β-Si3N4(0001) surface with 6.0 NH2/nm² and 6.0 NH/nm², reaction N-TaCl4* + N2H4 → N-TaCl3(NHNH2)* + HCl (co-reactant's ligand exchange; following N-H* + TaCl5 → N-TaCl4* + HCl; the grafted Ta is bonded to one N of the surface; one surface proton has also moved), 1.50 nm² supercell
functional: transition-state theory on r2SCAN+rVV10
remark: this method missed its lab check on barriers; a higher saddle may lie on the way; other bonds change too; the products lie above the transition state
log10 of the rate constant of crossing the barrier in s⁻¹ (from the adsorbed state, 400 °C): 2.4

bare monoclinic HfO2(-111), reaction BCl3 → BCl2* + Cl* (dissociative adsorption), 1.31 nm² cell
functional: transition-state theory on HSE06-D3(BJ)//r2SCAN+rVV10
remark: r2SCAN+rVV10 missed its lab check on barriers
log10 of the rate constant of crossing the barrier in s⁻¹ (from the adsorbed state, 100 °C): 9.9
log10 of the rate constant of crossing the barrier in s⁻¹ (from the adsorbed state, 200 °C): 10.5
log10 of the rate constant of crossing the barrier in s⁻¹ (from the adsorbed state, 300 °C): 11.0
log10 of the rate constant of crossing the barrier in s⁻¹ (from the adsorbed state, 400 °C): 11.3

amorphous SiO2 with 4.1×10¹⁴ OH/cm², reaction O-H* + O-VO(OiPr)2* → (O)2VO(OiPr)* + iPrOH (later ligand exchange; following O-H* + VO(OiPr)3 → O-VO(OiPr)2* + iPrOH; the grafted V is bonded to one O of the surface), 1.45 nm² surface cell
functional: transition-state theory on HSE06-D3(BJ)//r2SCAN+rVV10
remark: r2SCAN+rVV10 missed its lab check on barriers; one patch of a glass that a learned potential made; the products lie above the transition state
log10 of the rate constant of crossing the barrier in s⁻¹ (100 °C): 2.6
log10 of the rate constant of crossing the barrier in s⁻¹ (200 °C): 4.6
log10 of the rate constant of crossing the barrier in s⁻¹ (300 °C): 5.9
log10 of the rate constant of crossing the barrier in s⁻¹ (400 °C): 6.8

hydroxylated Al2O3(0001) of the α phase, with 15.3 bridging OH groups per nm², reaction O-H* + Sn(OMe)4 → O-Sn(OMe)3* + MeOH (first ligand exchange), 1.37 nm² supercell
functional: transition-state theory on rev-vdW-DF2//r2SCAN+rVV10
remark: r2SCAN+rVV10 missed its lab check on barriers; the products lie above the transition state
log10 of the rate constant of crossing the barrier in s⁻¹ (from the adsorbed state, 100 °C): 11.1
log10 of the rate constant of crossing the barrier in s⁻¹ (from the adsorbed state, 200 °C): 11.5
log10 of the rate constant of crossing the barrier in s⁻¹ (from the adsorbed state, 300 °C): 11.8
log10 of the rate constant of crossing the barrier in s⁻¹ (from the adsorbed state, 400 °C): 11.9

a-Si2N2O slab carrying 1.7 NH2, 3.4 OH and 3.4 NH per nm² of surface, etch step (*O)SiF3 + HF(g) + HF(g) → *OH + HF(g) + SiF4(g) (HF breaking the last Si-O back bond, with a second HF as the proton's relay; once the site has reacted with 2 HF; the site also has a dative bond to *NH2), at the Si that loses its 1.77 Å bond, starting from F at 1.64, 1.64, 1.67 Å, N at 1.75 Å and O at 1.77 Å, 1.18 nm² surface cell
functional: transition-state theory on rev-vdW-DF2//r2SCAN+rVV10
remark: r2SCAN+rVV10 missed its lab check on barriers; a higher saddle may lie on the way; a proton is already shared or passed in the adsorbed state; its edge-sharing tetrahedra may be unusually reactive; one patch of a glass that a learned potential made; one site of one small amorphous model; other bonds change too; the reference surface relaxed to a lower form; the relay never takes the proton; the surface is metastable, as it has a lower form
log10 of the rate constant of crossing the barrier in s⁻¹ (from the adsorbed state, 25 °C): -16.7
log10 of the rate constant of crossing the barrier in s⁻¹ (from the adsorbed state, 250 °C): -3.9
log10 of the rate constant of crossing the barrier in s⁻¹ (from the adsorbed state, 600 °C): 3.0

otherwise clean Si0.5Ge0.5(001)-2×1, strained to the lattice of Si (−2.0%), reaction SiHCl2* → SiHCl* + Cl* (decomposition of an adsorbed fragment; the group's Cl moves to a surface Si atom that is three or more bonds from its site, and its Si atom bonds to a surface Si atom that is two bonds from its site) at the two atoms of one dimer (Si-SiHCl2 and Si-H), 2.36 nm² cell
functional: transition-state theory on rev-vdW-DF2//r2SCAN+rVV10
remark: r2SCAN+rVV10 missed its lab check on barriers; a state with two lone dangling bonds may have a lower, spin-polarized form; one random arrangement of the alloy
log10 of the rate constant of crossing the barrier in s⁻¹ (400 °C): 8.0
log10 of the rate constant of crossing the barrier in s⁻¹ (600 °C): 9.0
log10 of the rate constant of crossing the barrier in s⁻¹ (800 °C): 9.7
log10 of the rate constant of crossing the barrier in s⁻¹ (1000 °C): 10.1

clean Si0.75Ge0.25(001)-2×1, strained to the lattice of Si (−1.0%), reaction Te (adatom) + Si (top layer) → Te (top layer) + Si (adatom) (an adatom's exchange into the top layer), 2.36 nm² cell
functional: transition-state theory on HSE06-D3(BJ)//r2SCAN+rVV10
remark: not checked against measurements; a bare dimer is flat rather than buckled in some state; one random arrangement of the alloy; this method's largest rise lies between other states
log10 of the rate constant of crossing the barrier in s⁻¹ (from an intermediate, 400 °C): -0.8
log10 of the rate constant of crossing the barrier in s⁻¹ (from an intermediate, 600 °C): 2.4
log10 of the rate constant of crossing the barrier in s⁻¹ (from an intermediate, 800 °C): 4.4
log10 of the rate constant of crossing the barrier in s⁻¹ (from an intermediate, 1000 °C): 5.7

Ti(0001) with a terrace Br coverage of 3.4 nm⁻², etch step *TiBr3 + *Br → TiBr4(g) (the Ti is an adatom, and takes Br from the terrace), 1.19 nm² surface cell
functional: transition-state theory on RPBE//r2SCAN+rVV10
remark: not checked against measurements; its electronic state is in doubt; r2SCAN+rVV10's magnetism here may be an artefact; the products lie above the transition state; the saddle may be that of another motion
log10 of the rate constant of crossing the barrier in s⁻¹ (from an intermediate, 25 °C): 6.6
log10 of the rate constant of crossing the barrier in s⁻¹ (from an intermediate, 250 °C): 9.0
log10 of the rate constant of crossing the barrier in s⁻¹ (from an intermediate, 600 °C): 10.3

otherwise H-covered Si(001) with a (2×1) reconstruction, reaction P(SiH3)3(g) → P(SiH3)2* + SiH3* (dissociative adsorption) at neighbouring atoms of two dimers in one row (bare Si and bare Si), 2.36 nm² surface cell
functional: transition-state theory on r2SCAN+rVV10
remark: this method missed its lab check on barriers; a lower path may exist
log10 of the rate constant of crossing the barrier in s⁻¹ (from the adsorbed state, 400 °C): 12.1
log10 of the rate constant of crossing the barrier in s⁻¹ (from the adsorbed state, 600 °C): 12.2
log10 of the rate constant of crossing the barrier in s⁻¹ (from the adsorbed state, 800 °C): 12.3
log10 of the rate constant of crossing the barrier in s⁻¹ (from the adsorbed state, 1000 °C): 12.3

otherwise adsorbate-free InAs(110) surface, reaction AsH2* → AsH* + H* (decomposition of an adsorbed fragment; the group's H moves to a surface As atom that is three or more bonds from its site) at two bonded surface atoms (In-AsH2 and As-H), 1.57 nm² surface cell
functional: transition-state theory on rev-vdW-DF2//r2SCAN+rVV10
remark: r2SCAN+rVV10 missed its lab check on barriers; a higher saddle may lie on the way; the surface rearranged as it relaxed
log10 of the rate constant of crossing the barrier in s⁻¹ (400 °C): 3.8
log10 of the rate constant of crossing the barrier in s⁻¹ (550 °C): 5.2
log10 of the rate constant of crossing the barrier in s⁻¹ (700 °C): 6.2

Ge(100)-(2×1), with one OH and one H on each dimer, and every OH on the same side of the row, etch step (*Ge)2(*GeH)Ge(OH) + HF(g) + HF(g) → (*Ge)(*GeH)GeF(OH) + *GeH + HF(g) (HF breaking the Ge-Ge back bond, with a second HF as the proton's relay), at the Ge that starts bonded to O at 1.80, Ge at 2.44, Ge at 2.45 and Ge at 2.52 Å, whose 2.44 Å bond breaks, 1.28 nm² cell
functional: transition-state theory on rev-vdW-DF2//r2SCAN+rVV10
remark: r2SCAN+rVV10 missed its lab check on barriers; the relay never takes the proton
log10 of the rate constant of crossing the barrier in s⁻¹ (from the adsorbed state, 25 °C): -15.5
log10 of the rate constant of crossing the barrier in s⁻¹ (from the adsorbed state, 250 °C): -2.9
log10 of the rate constant of crossing the barrier in s⁻¹ (from the adsorbed state, 600 °C): 3.9

otherwise Cl-covered Ge(001) with a (2×1) reconstruction, reaction Br* + H* → HBr(g) (recombinative desorption) at the two atoms of one dimer (Ge-Br and Sn-H), 2.56 nm² surface cell
functional: transition-state theory on RPBE//r2SCAN+rVV10
remark: r2SCAN+rVV10 missed its lab check on barriers
log10 of the rate constant of crossing the barrier in s⁻¹ (300 °C): 4.3
log10 of the rate constant of crossing the barrier in s⁻¹ (400 °C): 5.6
log10 of the rate constant of crossing the barrier in s⁻¹ (500 °C): 6.6

Ta(110) with a terrace F coverage of 3.3 nm⁻², etch step *TaO + *F → TaOF(g) (the Ta is an adatom, and takes F from the terrace), 1.23 nm² surface cell
functional: transition-state theory on RPBE//r2SCAN+rVV10
remark: not checked against measurements; a higher saddle may lie on the way; the products lie above the transition state
log10 of the rate constant of crossing the barrier in s⁻¹ (25 °C): 2.8
log10 of the rate constant of crossing the barrier in s⁻¹ (250 °C): 7.1
log10 of the rate constant of crossing the barrier in s⁻¹ (600 °C): 9.3

otherwise adsorbate-free AlSb(110) surface, reaction AsH2C(CH3)3(g) + CH3* → AsHC(CH3)3* + CH4(g) (exchange with a surface group; the molecule's H atom bonds to the surface group's C atom, and the rest of the molecule stays on the surface) at a surface Al atom, neighbouring Sb atom carrying H, lateral cell area 1.61 nm²
functional: transition-state theory on rev-vdW-DF2//r2SCAN+rVV10
remark: not checked against measurements
log10 of the rate constant of crossing the barrier in s⁻¹ (from the adsorbed state, 400 °C): 4.1
log10 of the rate constant of crossing the barrier in s⁻¹ (from the adsorbed state, 550 °C): 5.6
log10 of the rate constant of crossing the barrier in s⁻¹ (from the adsorbed state, 700 °C): 6.6

otherwise adsorbate-free AlN(11-20), reaction C2H5* + H* → C2H6(g) (recombinative desorption) at two bonded surface atoms (Al-C2H5 and N-H), 1.07 nm² supercell
functional: transition-state theory on r2SCAN+rVV10
remark: this method missed its lab check on barriers
log10 of the rate constant of crossing the barrier in s⁻¹ (1100 °C): 7.8
log10 of the rate constant of crossing the barrier in s⁻¹ (1350 °C): 8.7
log10 of the rate constant of crossing the barrier in s⁻¹ (1600 °C): 9.3

bare wurtzite ZnO(10-10), reaction InMe2* → InMe* + Me* (further dissociation; following InMe3 → InMe2* + Me*; the grafted In is bonded to two O of the surface), 1.34 nm² cell
functional: transition-state theory on RPBE//r2SCAN+rVV10
remark: not checked against measurements
log10 of the rate constant of crossing the barrier in s⁻¹ (100 °C): 8.7
log10 of the rate constant of crossing the barrier in s⁻¹ (200 °C): 9.8
log10 of the rate constant of crossing the barrier in s⁻¹ (300 °C): 10.5
log10 of the rate constant of crossing the barrier in s⁻¹ (400 °C): 10.9

monoclinic ZrO2(-111) with a bridging hydroxyl coverage of 4.5 OH/nm², reaction O-H* + ZrBr4 → O-ZrBr3* + HBr (first ligand exchange), 1.33 nm² surface cell
functional: transition-state theory on RPBE//r2SCAN+rVV10
remark: r2SCAN+rVV10 missed its lab check on barriers
log10 of the rate constant of crossing the barrier in s⁻¹ (from the adsorbed state, 100 °C): 3.2
log10 of the rate constant of crossing the barrier in s⁻¹ (from the adsorbed state, 200 °C): 5.1
log10 of the rate constant of crossing the barrier in s⁻¹ (from the adsorbed state, 300 °C): 6.3
log10 of the rate constant of crossing the barrier in s⁻¹ (from the adsorbed state, 400 °C): 7.1

otherwise clean GaAs(110) under +1.5% in-plane strain, reaction H* + H* → H2(g) (recombinative desorption) at two bonded surface atoms (Ga-H and As-H), 1.39 nm² surface cell
functional: transition-state theory on RPBE//r2SCAN+rVV10
remark: r2SCAN+rVV10 missed its lab check on barriers; a higher saddle may lie on the way
log10 of the rate constant of crossing the barrier in s⁻¹ (400 °C): 3.9
log10 of the rate constant of crossing the barrier in s⁻¹ (550 °C): 5.6
log10 of the rate constant of crossing the barrier in s⁻¹ (700 °C): 6.8

clean Si0.75Ge0.25(001)-(2×1) surface of a layer commensurate with the silicon lattice (−1.0% in-plane strain), reaction Bi (adatom) + Si (top layer) → Bi (top layer) + Si (adatom) (an adatom's exchange into the top layer), 2.36 nm² surface cell
functional: transition-state theory on rev-vdW-DF2//r2SCAN+rVV10
remark: not checked against measurements; one random arrangement of the alloy
log10 of the rate constant of crossing the barrier in s⁻¹ (400 °C): 5.7
log10 of the rate constant of crossing the barrier in s⁻¹ (600 °C): 7.4
log10 of the rate constant of crossing the barrier in s⁻¹ (800 °C): 8.5
log10 of the rate constant of crossing the barrier in s⁻¹ (1000 °C): 9.3

otherwise H-passivated diamond(001)-2×1, reaction BH2* → BH* + H* (decomposition of an adsorbed fragment; the group's H moves to a surface C atom that is bonded to its site) at the two atoms of one dimer (C-BH2 and bare C), 1.01 nm² surface cell
functional: transition-state theory on rev-vdW-DF2//r2SCAN+rVV10
remark: r2SCAN+rVV10 missed its lab check on barriers; the surface rearranged as it relaxed
log10 of the rate constant of crossing the barrier in s⁻¹ (700 °C): 7.6
log10 of the rate constant of crossing the barrier in s⁻¹ (900 °C): 8.6
log10 of the rate constant of crossing the barrier in s⁻¹ (1100 °C): 9.3

OH-covered bixbyite In2O3(111), bridging OH site density 3.4 per nm², reaction O-H* + O-InMe(dmp)* → (O)2In(dmp)* + CH4 (later ligand exchange; following O-H* + InMe2(dmp) → O-InMe(dmp)* + CH4; the grafted In is bonded to one O and one OH of the surface; dmp = 3-dimethylaminopropyl), 1.78 nm² surface cell
functional: transition-state theory on HSE06-D3(BJ)//r2SCAN+rVV10
remark: r2SCAN+rVV10 missed its lab check on barriers; a lower path may exist; may be largely strain
log10 of the rate constant of crossing the barrier in s⁻¹ (100 °C): -12.4
log10 of the rate constant of crossing the barrier in s⁻¹ (200 °C): -6.9
log10 of the rate constant of crossing the barrier in s⁻¹ (300 °C): -3.3
log10 of the rate constant of crossing the barrier in s⁻¹ (400 °C): -0.8

clean tungsten (110) surface, reaction Co(C5H5)(CO)* → Co(C5H5)* + CO* (further dissociation; following CoCp(CO)2 → Co(C5H5)(CO)* + CO*; the grafted Co is bonded to four W of the surface), 1.13 nm² surface cell
functional: transition-state theory on rev-vdW-DF2//r2SCAN+rVV10
remark: not checked against measurements; its electronic state is in doubt
log10 of the rate constant of crossing the barrier in s⁻¹ (100 °C): 7.0
log10 of the rate constant of crossing the barrier in s⁻¹ (200 °C): 8.3
log10 of the rate constant of crossing the barrier in s⁻¹ (300 °C): 9.2
log10 of the rate constant of crossing the barrier in s⁻¹ (400 °C): 9.8

otherwise clean GaSb(110), reaction C(CH3)3* → H* + CH2C(CH3)2(g) (β-hydride elimination; the group's β H atom goes to a surface Sb atom that is bonded to its site) at two bonded surface atoms (Ga-C(CH3)3 and bare Sb), 1.58 nm² cell
functional: transition-state theory on HSE06-D3(BJ)//r2SCAN+rVV10
remark: not checked against measurements; a lower path may exist
log10 of the rate constant of crossing the barrier in s⁻¹ (from the start of the path, 400 °C): 0.3
log10 of the rate constant of crossing the barrier in s⁻¹ (from the start of the path, 550 °C): 2.7
log10 of the rate constant of crossing the barrier in s⁻¹ (from the start of the path, 700 °C): 4.3

hydroxylated rutile SnO2(110), with 4.7 terminal OH and 4.7 bridging OH per nm², reaction O-Sn(NMe2)3* + O3 → O-Sn(NMe2)2(NMeCH2-OOOH)* (oxidant's insertion; following O-H* + Sn(NMe2)4 → O-Sn(NMe2)3* + HNMe2; the grafted Sn is bonded to one O and one OH of the surface), 1.29 nm² cell
functional: transition-state theory on r2SCAN+rVV10
remark: not checked against measurements; one determinant describes ozone poorly; sensitive to the slab's thickness; the starting surface has a lower form
log10 of the rate constant of crossing the barrier in s⁻¹ (from an intermediate, 100 °C): 8.3
log10 of the rate constant of crossing the barrier in s⁻¹ (from an intermediate, 200 °C): 9.0
log10 of the rate constant of crossing the barrier in s⁻¹ (from an intermediate, 300 °C): 9.4
log10 of the rate constant of crossing the barrier in s⁻¹ (from an intermediate, 400 °C): 9.7